## cyclo[CH2CHCHCHCHCH] adsorbed on Ru(0001) precovered with 9.8 O per nm², lateral cell area: 1.02 nm²
optB88-vdW//rev-vdW-DF2 results
remark: the same calculation in rev-vdW-DF2 missed its lab check on clean surfaces; an adsorbed state may be short-lived
ΔE_form (ref. CH4(g) and H2(g)): 5.05 eV
ΔE_ads relative to the clean surface (positive = weaker adsorption): 1.00 eV

## bare (0001)-oriented α-Al2O3 substrate, ordered monolayer of the amine C18H39N (R-NH2 → RNH2*, R = octadecyl), areal density 2.56 nm⁻², 1-molecule supercell
r2SCAN+rVV10 on rev-vdW-DF2 geometries results
remark: not checked against measurements
energy change per molecule on reaction of the gas with the uncoated surface (negative if energy is released): -3.38 eV

## wurtzite AlN (P63mc), vacancy of Al, charge 0, spin 3/2, about C3v symmetry, nucleus: Al with 4 N at 1.86 to 1.91 Å, 3.13 Å from the atom with the most spin, mean of 3 alike
HSE results
²⁷Al CQ: 4.05 MHz
ηQ: 0.67
Voronoi spin population of the atom: -0.002 electrons
net s-electron spin within the atom's projector augmented-wave sphere: -0.002 electrons
p-projected spin magnetization within the atom's PAW sphere: -0.003 electrons
integrated d spin density inside the atomic PAW sphere: 0.003 electrons

## CF2C(O)CHC(CF2)O* dissociation to CF2C(O)CHC(CF)O* + F* at the (111) surface of copper
rev-vdW-DF2 results
remark: not checked against measurements
reaction energy relative to isolated adsorbed species, without coadsorbate interactions: 0.34 eV

## amorphous InGaZnO4 (a-InGaZnO4), O atom (bonded to 2 In and 1 Ga; 2.93 Å from the defect) at an O vacancy (charge 0; the missing O was bonded to 2 In and 2 Ga; nearest metals In at 1.6 Å, Ga at 2.0 Å, Ga at 2.4 Å, In at 2.6 Å and Zn at 2.9 Å)
r²SCAN results
remark: such values missed their lab check; a learned potential made the glass
¹⁷O C_Q: 4.18 MHz
asymmetry parameter η of the electric field gradient tensor: 0.50

## atomic H adsorbed on Si-terminated CoSi2(111) precovered with 13.5 Si per nm², lateral cell area: 1.12 nm²
r2SCAN+rVV10//rev-vdW-DF2 results
remark: the same calculation in rev-vdW-DF2 missed its lab check on clean surfaces
E_form (ref. H2(g)): -0.52 eV
ΔE_ads relative to the clean surface (positive = weaker adsorption): -0.02 eV

## amorphous In-Ga-Zn-O (In:Ga:Zn = 2:1:2), In atom (bonded to 6 O; to 5 O without the defect; 3.87 Å from the defect) at interstitial H (charge -1; as H on metal; nearest metals In at 1.9 Å, In at 2.0 Å, Zn at 3.1 Å, Zn at 3.2 Å and In at 3.3 Å)
HSE06 on r2SCAN geometries results
remark: such values missed their lab check, which had only other elements; a learned potential made the glass; the structure isn't a minimum in HSE06; usually not the lowest form at this charge
¹¹⁵In NQCC (C_Q): -216 MHz

## baddeleyite-type (P21/c) Hf0.5Zr0.5O2 with 12.5% W substitution and 6.25% charge-compensating vacancies, both as a share of cation sites, relaxed lattice parameters and positions (zero stress), one Zr14Hf12W4O64 SQS, no configurational averaging
r²SCAN results
remark: not checked against measurements
short lattice constant of the pseudocubic cell: 5.125 angstrom
intermediate pseudo-cubic cell parameter: 5.167 angstrom
pseudocubic long-axis length: 5.333 angstrom

## monoclinic ZrO2 (P21/c, No. 14), point defect Cl_O, charge 0, spin 1/2, on the O site with 3 Zr at a mean 2.09 Å, about C1 symmetry, nucleus: Zr with 7 O at 2.06 to 2.28 Å, 3.12 Å from the atom with the most spin
DD-PBE0 on HSE06 geometries results
remark: hardly checked against measurements for such a metal; the orbital term is left out, and may be large; the isotropic part lacks core polarization
⁹¹Zr anisotropic hyperfine coupling constant b (A∥ = a + 2b): -6.67 MHz

## adsorbate-free Si(001)-(2x1), band of the wag of SbH2 bonded to Si (one mode per cell) at the reacting site after the step SbH3(g) → SbH2* + H* (at the two atoms of one dimer (bare Si and bare Si)), A_cell = 2.4 nm²
GGA-PBEsol results
remark: not checked against measurements; the product may have lower forms
IR intensity per cell with the field normal to the surface: 6.1 km/mol

## low-density amorphous SiO2, one CO molecule, energetically preferred site in one glass model, centered 3.05 Å from the nearest atom of the unperturbed network, closest approach C–O at 2.93 Å
PBE0-D3(BJ) on r2SCAN+rVV10 geometries results
remark: not checked against measurements; the glass is a bond-switching model
incorporation energy relative to the isolated gas species (negative if bound): -0.27 eV

## organosilicate glass (SiCOH) with one methyl group to three Si (modelled as Si30C10O55H30), reaction Si-CH3 + HCl → Si-Cl + CH4 of one molecule with one Si-CH3 bond, at one 1.84 Å bond picked for a low transition state, with the attacked Si bonded to 3 O and 1 C, and the leaving C to 3 H and 1 Si at angles of 111°, 111° and 111° to the bond, with the molecule beside it, before it reacts
r2SCAN+rVV10 results
remark: the glass is a bond-switching model
QTAIM charge of the attacked Si center: 3.16 e
Bader charge of the leaving carbon: -0.75 e
Bader charge of the molecule-derived Cl: -0.40 e
atoms-in-molecules (AIM) net charge of the transferred hydrogen: 0.38 e

## reaction TaF5(NH3)(g) → TaF5(g) + NH3(g)
r2SCAN-D4//ωB97X-D3(BJ) results
remark: not checked against measurements
dissociation energy at 0 K: 1.29 eV

## amorphous TiO2 with 4.1 OH/nm², reaction [C6H5N]H* + Hf(NMe2)4 → [C6H5N]Hf(NMe2)3* + HNMe2 (Hf(NMe2)4 = tetrakis(dimethylamido)hafnium) at a full inhibitor layer of aniline (bound by aniline + OH* → C6H6N* + H2O; 2.7 per nm²), less one molecule per cell,, 1.46 nm² periodic slab, gas held at 10 Pa
transition-state theory on optB88-vdW//r2SCAN+rVV10 results
remark: not checked against measurements; one patch of a glass that a learned potential made; with estimated vibrations
lg(r_net / s⁻¹) per site, competing pathways excluded, T = 150 °C: -5.5
lg(r_net / s⁻¹) per site, competing pathways excluded, T = 250 °C: -1.9
lg(r_net / s⁻¹) per site, competing pathways excluded, T = 350 °C: 0.2

## gas-phase dissociative ionization e⁻ + SiF4(NHMe2) → SiF3(NHMe2) + F⁺ + 2 e⁻
r2SCAN-D4//ωB97X-D3(BJ) results
remark: not checked against measurements
thermodynamic threshold energy at 0 K: 24.16 eV

## non-crystalline Al3O3N, reaction Al-O + H2O → Al-OH + H-O of one molecule with one Al-O bond, lowest located in a site search for this bond type
rev-vdW-DF2 on r2SCAN+rVV10 geometries results
remark: the same calculation in r2SCAN+rVV10 missed its lab check on reaction energies; a learned potential made the glass; the search is unsure in glasses with a metal
ΔE_rxn (vs. free molecule + empty glass, negative = favourable): -0.65 eV